| Crystal | System | Functional | Remark | Result |
|---|---|---|---|---|
| NH2/NH-terminated β-Si3N4(0001) (6.0 NH2/nm², 6.0 NH/nm²) | etch step (*N)2(*NH)SiH + HF(g) → (*N)2SiHF···*NH2 (HF adding across the Si-N back bond (to *NH)), supercell cross-section 1.50 nm² | r2SCAN+rVV10 | - | highest occupied level of the slab (before the step, relative to vacuum) -4.33 eV; lowest unoccupied level of the slab (before the step, relative to vacuum) -0.54 eV; change in the cell's outward dipole (at the transition state, from the surface before the step) -0.53 e Å |
| bare Mo(110) | Ru atom (in O2Ru; bonded to 2 O, and to 4 Mo of the surface) of reacted RuO4 (split into ORu (on Mo) and 3 × O (on Mo)), coverage 0.89 per nm² | RPBE ΔSCF on r2SCAN+rVV10 geometries | not checked against measurements; other products may be lower; less sure for a transition metal in a compound | core-level Ru 3d5/2 binding-energy shift (relative to Ru bonded to 4 O in gaseous RuO4, after adding the adsorbate-free surface's work function) -11.19 eV |
| clean m-HfO2(-111) | reaction Hf* + H(Me2amd)(g) → Hf(Me2amd)* + H* (on O) (Me2amd = N,N'-dimethylacetamidinate) at a top Hf atom (originally bonded to 6 O), 1.31 nm^2 surface supercell | r2SCAN+rVV10 | not checked against measurements | reaction energy of the ligand's uptake -2.32 eV |
| gaseous dmbd | name: 2,3-dimethyl-1,3-butadiene | ωB97M-V without VV10//ωB97X-D3(BJ) | - | dipole moment 0.00 D; mean static electronic polarizability 11.8 Å³ |
| gaseous AlFI2⁻ | doublet, anion of: fluorodiiodoaluminium | ωB97X-D3(BJ) | - | zero-point energy 0.106 eV |
| glassy Ga2O3 | O atom (neighbours Ga at 1.86 Å (which has 4 O), Ga at 1.89 Å (5 O), Ga at 1.98 Å (4 O); 2.69 Å from the defect) at interstitial H (charge -1; as H on metal; nearest metals Ga at 1.6 Å, Ga at 2.3 Å, Ga at 2.6 Å, Ga at 2.7 Å and Ga at 3.1 Å) | r2SCAN ΔSCF | not checked against measurements; a learned potential made the glass; usually not the lowest form at this charge; includes a lasting rearrangement of the glass; without the cell's charged background, about 0.2 eV higher per unit of positive charge | core-level O 1s binding-energy shift (relative to its element's mean in the defect-free film) 0.24 eV |
| bare Ru(0001) | tetrakis(tert-butoxo)hafnium adsorbed on a full inhibitor layer of (dimethylamino)trimethylsilane (bound by SiMe3(NMe2) → SiC5H14N* + ½ H2; 1.9 per nm²), 1.57 nm² cell, gas at 10 Pa | transition-state theory on r2SCAN+rVV10 | not checked against measurements; with estimated vibrations | log10 of the equilibrium fractional coverage by the intact molecule, ignoring reactions (250 °C) -13.5 |
| breakdown of CH3CCN(CH3)CH3 already adsorbed on Al/Ni-terminated NiAl(110) into N(CH3)2* and CH3CC* | - | rev-vdW-DF2 | this method missed its lab check | activation barrier from the adsorbed reactant 0.58 eV; energy of the transition state relative to the gas-phase reactant -1.69 eV |
| WCl5/H:4H-SiC(0001), with each top-layer Si bonded to a single H | 1.02 intact molecules per nm² | ωB97M-V//r2SCAN+rVV10 | not checked against measurements | adsorption energy (negative if bound) -0.44 eV |
| 2×1-reconstructed Si(001), otherwise H-terminated | reaction Si2H6(g) → SiH3* + SiH3* (dissociative adsorption; SiH3 goes to the Si atom and SiH3 to the Ga atom) at the two atoms of one dimer (bare Si and bare Ga), periodic surface cell, 2.36 nm² | transition-state theory on HSE06-D3(BJ)//r2SCAN+rVV10 | r2SCAN+rVV10 missed its lab check on barriers | log10 of the rate constant of crossing the barrier in s⁻¹ (from the adsorbed state, 800 °C) 10.0; log10 of the rate constant of crossing the barrier in s⁻¹ (from the adsorbed state, 1000 °C) 10.4 |
| Al-doped Σ9 (114)[1-10] symmetric tilt grain boundary of fcc Ir | substitutional at an Ir site 1.7 Å from the GB plane, one solute per 1.25 nm² | r²SCAN | this method missed its lab check | segregation energy from a substitutional site in bulk Ir (negative if bound) -0.07 eV |
| Si–C bond cleavage by aqueous NH2O⁻ in the low-k organosilicate cluster model Si(OH)3-CH3 | 3 additional explicit water molecules, 1 M etchant, associative mechanism | PBE0-D3(BJ)/SMD//B3LYP-D4 | this method missed its lab check; B3LYP-D4 and ωB97M-V disagree, so the saddle may be misplaced | Gibbs energy barrier at 25 °C (largest rise from the reactants or any minimum reached first) 144.2 kJ/mol; log10 of the Eyring rate per bond in s⁻¹ (25 °C, 1 mol/L of etchant) -12.5 |